First-principles data

* β-Si3N4(0001) with 6.0 NH2/nm² and 6.0 NH/nm², band of the antisymmetric N-C stretch of CH3 bonded to N (one mode per cell) at the reacting site after the step N-Hf(NH2)(NMe2)2* + NH3 → N-Hf(NH2)2(NMe2)* + HNMe2 (earlier: Hf(NMe2)4 binds at N-H and loses NMe2 as HNMe2, then NH3 replaces the grafted group's NMe2 with NH2, releasing HNMe2), 1.5 nm² surface cell: r²SCAN+rVV10 (remark: the product may have lower forms) ⟨d⟩ of the stretching bonds 1.447 Å, bond-parallel Cartesian force constant k∥ between the two bonded atoms 20.3 eV/Å²